crystal & symmetry & system & method & remark & result \\
\hline
PtFe & - & (110) film, about 8 Å thick, with Mn for the outermost Fe & DFT (PBEsol) & - & mean density of states in a window of roughly ±0.2 eV centred on E$_{F}$ 0.866 states/eV per atom; electron spin polarization in an energy window around E$_{F}$ -28.52 %; maximum site-projected spin moment 3.904 μ_B \\
tetragonal Al1 Cu1 & P4/mmm & (110) surface, t$_{film}$ = 6.0 Å & r2SCAN meta-GGA & - & mean density of states in a window of roughly ±0.2 eV centred on E$_{F}$ 0.327 states/eV per atom \\
tetragonal Cs1 Mn1 P1 & P4/nmm & (100) surface, t$_{film}$ = 9.5 Å & DFT (PBEsol) & - & mean density of states in a window of roughly ±0.2 eV centred on E$_{F}$ 0.656 states/eV per atom; electron spin polarization in an energy window around E$_{F}$ -17.54 %; maximum site-projected spin moment 2.527 μ_B \\
monoclinic Mo1 Nb1 S4 & Cm & nanosheet, 2L & DFT-LDA & - & mean density of states in a window of roughly ±0.2 eV centred on E$_{F}$ 0.503 states/eV per atom \\
tetragonal Al2 Co1 Ni1 & P4/mmm & (110) surface, t$_{film}$ = 6.1 Å & DFT (PBE) & - & mean density of states in a window of roughly ±0.2 eV centred on E$_{F}$ 0.604 states/eV per atom; electron spin polarization in an energy window around E$_{F}$ -2.85 %; maximum site-projected spin moment 0.304 μ_B \\
orthorhombic Si3 Sn1 & Pmma & - & DFT (PBE) & - & mean density of states in a window of roughly ±0.2 eV centred on E$_{F}$ 0.149 states/eV per atom \\
trigonal Ag2 Al1 Cu1 & P3m1 & (11-20) surface, t$_{film}$ = 5.7 Å & DFT (PBE) & doubtful & mean density of states in a window of roughly ±0.2 eV centred on E$_{F}$ 0.392 states/eV per atom \\
tetragonal Al2 Cu1 Ti1 & P4/mmm & (110) surface, t$_{film}$ = 4.0 Å & DFT (PBE) & - & mean density of states in a window of roughly ±0.2 eV centred on E$_{F}$ 0.935 states/eV per atom \\